First-principles data

tetragonal AlIn₂NAs₂ in I-4m2, tetragonal was studied in DFT-PBEsol, where its B_0 equals 79 GPa.
Within DFT-PBEsol, cubic SnAg₃ in Pm-3m, cubic is found to have a B_0 of 100 GPa.
Within DFT-PBEsol, NbTaC2 in P4/nmm is found to have a B_0 of 333 GPa.
A15 CoV₃ was studied in DFT-PBEsol, where its B_0 equals 232 GPa.